Calculations on the hydrogen interstitial in rhombohedral ordered Mg0.5Cd0.5Te [R3m, #160] with r2SCAN+rVV10 with HSE06 band edges yield a (−1/+1) CTL above the VBM of 1.07 eV and a (−1/+1) CTL below the CBM of 1.15 eV. Calculations on In migration by the vacancy mechanism in Ni3InAl2 [P4/mmm] (path: the easiest) with r2SCAN on a learned potential's paths yield an activation energy for migration of 0.44 eV. Calculations on a dilute boron-for-nitrogen substitution in rocksalt VN [Fm-3m, #225] with r2SCAN (remark: with a chemical potential of -1.58 eV for the replaced atom) yield a ΔH_sol (elemental solute reference) of 0.41 eV. Calculations on the lanthanum-zirconium pair (La_Al–Zr_Al) in sapphire (Al2O3) with HSE06 yield a (−1/0) CTL above the VBM of 7.00 eV and a (−1/0) CTL below the CBM of 1.10 eV. Calculations on the indium-magnesium pair (In_Zn–Mg_Zn) in ZnO with HSE06 yield an E_bind (positive if bound) for In_Zn⁺¹ + Mg_Zn⁰ ⇌ (In_Zn-Mg_Zn)⁺¹ of 0.00 eV. With r2SCAN+rVV10 with HSE06 band edges, we obtain for a missing thallium atom in cubic VTl3Se4 [I-43m, #217] (at the allowed chemical potentials that minimize its formation energy) (remark: further charges may be stable) a defect formation energy E^f for a mid-gap Fermi level of 0.36 eV. With r2SCAN with HSE06 band edges, we obtain for a lithium-for-strontium substitution in orthorhombic SnSrS3 [Pnma, #62] (remark: further charges may be stable) a (−1/+1) CTL above the VBM of 0.31 eV and a (−1/+1) CTL below the CBM of 1.30 eV. Calculations on a nitrogen-for-sulfur substitution in orthorhombic Al2SrS4 [Fddd, #70] (32h site at (0.01, 0.35, 0.5), under the most favorable growth conditions for the defect) with r2SCAN with HSE06 band edges yield a defect formation energy E^f for a mid-gap Fermi level of 1.99 eV.